First-principles data

| formula | symmetry | case | theory | result |
|---|---|---|---|---|
| B2 Ge1 Os5 Ta2 | P4/mbm, no. 127 | - | PBEsol | formation energy -0.37 eV per atom |
| Po1 Ru1 Zr1 | F-43m, no. 216 | - | r²SCAN | crystallographic density Dx 10.06 g/cm³; decomposition energy (negative if stable) 103 meV/atom; cohesive energy (E_coh) 5.24 eV per atom |
| ZnIn15O24 | R-3 | - | r²SCAN | atomic volume 13.0 Å³/atom |
| GdCuHg7Zn7Se8S8 | Cm | (101) surface | r²SCAN | surface energy 0.37 J/m^2 |
| CoSiO3 | R-3 | - | r2SCAN+U | largest atomic magnetic moment 2.57 μ_B; μ0M 0.00 T; energy of the lowest non-ferromagnetic order relative to the ferromagnetic state -6 meV per magnetic atom |
| Ac1 Ge1 Sn1 | Cmcm, no. 63 | - | r²SCAN | atomic volume 30.0 Å³/atom |
| Ge2 La1 Zr1 | P21/m, no. 11 | - | r2SCAN+rVV10 | computed bandgap energy 0.00 eV |
| Co1 Cu1 Pt3 | R3m, no. 160 | - | r²SCAN | atomic volume 13.9 Å³/atom |